one Cl2 molecule on a suspended pristine bilayer of hexagonal SiO2 (in its well within the opening) was studied in r2SCAN+rVV10, where its pore expansion (mean in-plane displacement of the nearest atoms away from the guest) equals 0.03 Å, its maximum atomic displacement Δr_max within the membrane equals 0.08 Å and its total m_spin equals 0.00 Bohr magnetons.
Within r2SCAN+rVV10, an individual O2 molecule on an unsupported, one-atom-thick h-BN membrane perforated by removing one six-atom ring, with each of the 6 rim atoms bonded to one hydrogen atom (at the transition state for permeation) (remark: the molecule can also react with the sheet) is found to have a pore expansion (mean in-plane displacement of the nearest atoms away from the guest) of 0.12 Å, a maximum atomic displacement Δr_max within the membrane of 1.35 Å, a ΔE_def of the membrane of 0.56 eV and a total m_spin of 2 Bohr magnetons.
one H2 molecule on free-standing nanoporous graphene (one C6 ring removed, 6 pore-edge C atoms replaced by N) (at the transition state for permeation) was studied in r2SCAN+rVV10 (remark: the molecule can also react with the sheet), where its pore expansion (mean in-plane displacement of the nearest atoms away from the guest) equals 0.01 Å, its maximum atomic displacement Δr_max within the membrane equals 0.01 Å, its ΔE_def of the membrane equals 0.00 eV and its total m_spin equals 0.00 Bohr magnetons.